Q: What does PBE+D3(BJ) give for a sheet of InAlSe2Te (space group Cm) (2 layers)?
A: The density of states within about 0.2 eV of the Fermi energy is 0.129 states/eV per atom.

Q: What does LAK give for monoclinic Pd₆NiPtGe₄Si₄ (space group Cm, monoclinic) (remark: doubtful: it includes the strain energy of another functional's geometry)?
A: The E_f is -0.27 eV atom⁻¹.

Q: What does MACE-MPA-0 (machine-learned potential) give for orthorhombic NiAl₂ (space group Immm, orthorhombic)?
A: The volume is 13.3 Å^3/atom.

Q: What does PBE give for the (101) surface of tetragonal Fe2B (space group I4/mcm) (4.8 Å film)?
A: The magnetic moment per atom is 1.48 μB/atom.

Task: estimate the optB88-vdW result for the (0001) surface of corundum V2O3 (space group R-3c) (9.5 Å film).
Answer: magnetic moment per atom 0.59 μB/atom

Q: What does PBE give for orthorhombic CdPdO₂ (space group Pmna, orthorhombic)?
A: The lattice parameter a is 5.553 Å, the cell parameter along the b axis is 4.524 Å, the lattice constant c is 4.639 Å, the ρ_calc is 7.149 g/cc, the nearest-neighbor distance averaged over all atoms is 2.092 Å and the min. internuclear distance is 2.044 Å.

Task: estimate the PBE+D3(BJ) result for a sheet of InGaSeTe (space group Cm) (1 layer).
Answer: ionization potential 5.45 eV

Task: estimate the PBEsol result for an In-on-Nb substitution (InNb) in trigonal NbSiC₂ (space group P3m1, trigonal) (site fraction 1/9).
Answer: density of states within about 0.4 eV of the Fermi energy 0.360 states/eV per atom

Q: What does rev-vdW-DF2 give for B on a lattice site (BC) (site 1 of 2) in graphite (C) (space group P6₃/mmc, hexagonal) (site fraction 1/36)?
A: The lattice parameter a is 2.477 Å, the lattice constant c is 6.624 Å, the average distance from the dopant site to its 3 nearest neighbors is 1.482 Å and the ΔV_atom/V_atom is 1.501 %.

Task: estimate the PBEsol result for Fe substituting for Co (site 2 of 2) in Co3NiSi8 (space group Fmmm) (1 in 6) (remark: doubtful: it includes the strain energy of another functional's geometry).
Answer: substitution energy E_sub 0.41 eV

Task: estimate the PET-OMat-S (machine-learned potential) result for a neutral Al antisite on the In site (AlIn) (site 2 of 2) in rhombohedral In₂AlGaS₆ (space group R3, rhombohedral) (30 atoms per supercell, pure elements as reference).
Answer: defect formation energy -1.19 eV

Task: estimate the PBEsol result for SnHfGeSiO8 (space group Pmmm) (remark: doubtful: it includes the strain energy of another functional's geometry).
Answer: E_f -2.25 eV atom⁻¹

Task: estimate the PW91 result for a neutral Ge vacancy (VGe) in cubic Ge₃As₄ (space group P4̄3m, cubic) (periodic cell with 28 atoms).
Answer: calculated largest energy gap near the Fermi level 0.478 eV and calculated occupied-unoccupied gap 0.478 eV

Q: What does r2SCAN give for the (11-20) surface of Ga4AlN3P2 (space group R3m) (6.8 Å film)?
A: The ionization potential is 5.48 eV.

Q: What does PBEsol give for a neutral C vacancy (VC) (next to 6 Hf) in rhombohedral Hf₂Zr₂C₃N (space group R3m, rhombohedral) (periodic cell with 32 atoms)?
A: The mean outward displacement of first-shell atoms from the defect site is 0.067 Å and the maximum atomic displacement in the host lattice is 0.080 Å.

Task: estimate the WC result for trigonal TaSi₃C₄ (space group P3m1, trigonal).
Answer: density of states within about 0.4 eV of the Fermi energy 0.283 states/eV per atom